Computed values

Compound	Case	Method	Remark	Result
reaction Zn(C2H5)(hfac)* → Zn(hfac)* + C2H5* on Ir(111)	hfac: hexafluoroacetylacetonate	harmonic transition-state theory on RPBE//rev-vdW-DF2	-	log10 of the backward rate constant in site⁻¹ s⁻¹ at 300 °C and unit coverages 7.9; reactive sticking coefficient at 300 °C (log10) -10.1
the reaction Ru(acac)2(CO)2* → Ru(CH3C(O)CHC(CH2)O)(acac)(CO)2* + H* on Ru(0001)	acac: acetylacetonate	harmonic transition-state theory on RPBE//rev-vdW-DF2	-	log10 of the backward rate constant in site⁻¹ s⁻¹ at 300 °C and unit coverages 5.4; reactive sticking coefficient at 300 °C (log10) -12.4
the reaction SiI3N(C(CH3)(NCH(CH3)2))(CH(CH3)2)* → SiI2N(C(CH3)(NCH(CH3)2))(CH(CH3)2)* + I* on Si-terminated CoSi2(111)	-	harmonic transition-state theory on optB88-vdW//rev-vdW-DF2	the same calculation in rev-vdW-DF2 missed its lab check on barriers	log10 of the backward rate constant in site⁻¹ s⁻¹ at 300 °C and unit coverages -5.8; reactive sticking coefficient at 300 °C (log10) -3.5
elementary step SiH₂(CH₃)₂* + * → SiH(CH₃)₂* + H* on Cu(111)	-	harmonic transition-state theory on RPBE//rev-vdW-DF2	-	log10 of the backward rate constant in site⁻¹ s⁻¹ at 300 °C and unit coverages 9.6; reactive sticking coefficient at 300 °C (log10) -7.6
surface decomposition of CH₂CC* to CHCC* + H* on the Si termination of NbSi₂(101̄2)	-	harmonic transition-state theory on r2SCAN+rVV10//rev-vdW-DF2	the same calculation in rev-vdW-DF2 missed its lab check on barriers; the surface itself rearranges	log10 of the backward rate constant in site⁻¹ s⁻¹ at 300 °C and unit coverages 2.5
AlH₂F* -> AlHF* + H* on γ-TiAl(110) with Al termination	-	harmonic transition-state theory on optB88-vdW//rev-vdW-DF2	the same calculation in rev-vdW-DF2 missed its lab check on barriers	log10 of the backward rate constant in site⁻¹ s⁻¹ at 300 °C and unit coverages 8.9; reactive sticking coefficient at 300 °C (log10) 0.0
WO₂Cl₂* + Al* → WO₂Cl* + AlCl* on W(110)	-	harmonic transition-state theory on RPBE//rev-vdW-DF2	the barrier may be too low, as DFT didn't follow the whole path	log10 of the backward rate constant in site⁻¹ s⁻¹ at 300 °C and unit coverages 1.9
surface reaction SiClCH₂CHCH₂_ads → SiCH₂CHCH₂_ads + Cl_ads on NiSi(111), Ni/Si termination	-	harmonic transition-state theory on r2SCAN+rVV10//rev-vdW-DF2	the same calculation in rev-vdW-DF2 missed its lab check on barriers; a pose that displaces a surface atom is lower	log10 of the backward rate constant in site⁻¹ s⁻¹ at 300 °C and unit coverages 7.2
elementary step MoI₃* + * → MoI₂* + I* on Mo(321)	-	harmonic transition-state theory on optB88-vdW//rev-vdW-DF2	the same calculation in rev-vdW-DF2 missed its lab check on barriers	log10 of the backward rate constant in site⁻¹ s⁻¹ at 300 °C and unit coverages 10.5
elementary step SiClI₂* → SiI₂* + Cl* on the Si-terminated (011) surface of MnP-type RhSi (axes b < a < c)	-	harmonic transition-state theory on optB88-vdW//rev-vdW-DF2	the same calculation in rev-vdW-DF2 missed its lab check on barriers; a reactant or product has no intact minimum	log10 of the backward rate constant in site⁻¹ s⁻¹ at 300 °C and unit coverages 5.7
B–O bond cleavage in adsorbed BO, leaving B* and O*, on Al₃Ti(110) with Al termination	-	harmonic transition-state theory on RPBE//rev-vdW-DF2	the surface itself rearranges	log10 of the backward rate constant in site⁻¹ s⁻¹ at 300 °C and unit coverages 5.5
SiH₂OC(CH₃)(CHC(CH₃)(O))(ads) → SiHOC(CH₃)(CHC(CH₃)(O))(ads) + H(ads) on Rh(111)	-	harmonic transition-state theory on optB88-vdW//rev-vdW-DF2	the same calculation in rev-vdW-DF2 missed its lab check on barriers; no saddle, as the path falls straight to the products; a reactant or product has no intact minimum; further bonds break past the saddle	log10 of the backward rate constant in site⁻¹ s⁻¹ at 300 °C and unit coverages 7.1
reaction of surface-bound Mo(NH)F with one hydrogen adatom that leaves Mo(NH) and HF adsorbed on the Mo/N-terminated (001) face of beta-phase Mo₂N	-	harmonic transition-state theory on optB88-vdW//rev-vdW-DF2	the same calculation in rev-vdW-DF2 missed its lab check on barriers; the program warned about an electronic state; the barrier may be far too high, as the path may not begin at the reactant's lowest pose	log10 of the backward rate constant in site⁻¹ s⁻¹ at 300 °C and unit coverages 10.5
Co(CH₂CHCH₂)* dissociation to Co* + CH₂CHCH₂* over Al/Co-terminated CoAl(110)	-	harmonic transition-state theory on RPBE//rev-vdW-DF2	may include the slab's own magnetism; the program warned about an electronic state; the saddle has no imaginary mode on a rigid slab	log10 of the backward rate constant in site⁻¹ s⁻¹ at 300 °C and unit coverages 5.9
reaction Al(CH3CH(CH2)CH3)2(CH3)* → Al(CH3CH(CH2)CH3)(CH3)* + CH3CH(CH2)CH3* on Al-terminated Al3Ta(110)	-	harmonic transition-state theory on rev-vdW-DF2	this method missed its lab check on barriers; the saddle has no imaginary mode on a rigid slab; the path may not begin at the reactant's pose	log10 of the backward rate constant in site⁻¹ s⁻¹ at 300 °C and unit coverages 9.7; reactive sticking coefficient at 300 °C (log10) 0.0
adsorbed Ru(C₂H₅)Cl₃ + adsorbed H → adsorbed RuCl₃ + adsorbed C₂H₆ on Al-terminated RuAl(100)	-	harmonic transition-state theory on rev-vdW-DF2	this method missed its lab check on barriers; a bond is so stretched that an adsorbate may be little more than its pieces	log10 of the backward rate constant in site⁻¹ s⁻¹ at 300 °C and unit coverages 8.7
cyclo[CH(SiI₂)CHCHCHCH](ad) → C5H5(ad) + SiI₂(ad) step on the Si termination of C49-TiSi₂(021) (unit cell with a < c < b)	-	harmonic transition-state theory on r2SCAN+rVV10//rev-vdW-DF2	the same calculation in rev-vdW-DF2 missed its lab check on barriers; an adsorbate has partly split	log10 of the backward rate constant in site⁻¹ s⁻¹ at 300 °C and unit coverages -0.2
the reaction Co(iPr-amd)2* → Co(CH3CH(CH3)NC(CH3)NC(CH3)CH3)(iPr-amd)* + H* on Co/Si-terminated CoSi(100)	iPr-amd: N,N'-diisopropylacetamidinate	harmonic transition-state theory on RPBE//rev-vdW-DF2	may be bound too weakly, as this method favours another spin	log10 of the backward rate constant in site⁻¹ s⁻¹ at 300 °C and unit coverages 12.5; reactive sticking coefficient at 300 °C (log10) -14.5
reaction AlH(hfac)* → AlH* + hfac* on Al-terminated θ-CuAl2(001)	hfac: hexafluoroacetylacetonate	harmonic transition-state theory on rev-vdW-DF2	this method missed its lab check on barriers; the surface itself rearranges; the barrier may be too low, as DFT didn't follow the whole path; DFT didn't follow the whole path	log10 of the backward rate constant in site⁻¹ s⁻¹ at 300 °C and unit coverages 2.8
the reaction SiHI2* → SiI2* + H* on Si-terminated hexagonal MoSi2(10-11)	-	harmonic transition-state theory on optB88-vdW//rev-vdW-DF2	the same calculation in rev-vdW-DF2 missed its lab check on barriers; the surface itself rearranges; the saddle has no imaginary mode on a rigid slab; the barrier may be too low, as DFT didn't follow the whole path	log10 of the backward rate constant in site⁻¹ s⁻¹ at 300 °C and unit coverages 6.5
the reaction CH3CH2CH3* → CH3CH2CH2* + H* on Si-terminated NiSi2(111)	-	harmonic transition-state theory on RPBE//rev-vdW-DF2	-	log10 of the backward rate constant in site⁻¹ s⁻¹ at 300 °C and unit coverages -3.6; reactive sticking coefficient at 300 °C (log10) -19.0
Pt(CH₃)₂_ads + H_ads → Pt(CH₃)_ads + CH₄_ads over PtSi(011) with Si termination (cell axes b < a < c)	-	harmonic transition-state theory on rev-vdW-DF2	this method missed its lab check on barriers; a much lower path may exist	log10 of the backward rate constant in site⁻¹ s⁻¹ at 300 °C and unit coverages 1.8
elementary step SiHF₃* → SiF₃* + H* on the Ru/Si-terminated (110) surface of RuSi in the CsCl structure type	-	harmonic transition-state theory on optB88-vdW//rev-vdW-DF2	the same calculation in rev-vdW-DF2 missed its lab check on barriers; the path may rise further; it probably has a faster way to split; only an estimate, as no saddle converged	log10 of the backward rate constant in site⁻¹ s⁻¹ at 300 °C and unit coverages 4.5; reactive sticking coefficient at 300 °C (log10) -1.3
the reaction SiFI2* → SiI2* + F* on Si-terminated tetragonal WSi2(112)	-	harmonic transition-state theory on optB88-vdW//rev-vdW-DF2	the same calculation in rev-vdW-DF2 missed its lab check on barriers; a pose with a barely broken bond is lower	log10 of the backward rate constant in site⁻¹ s⁻¹ at 300 °C and unit coverages 2.0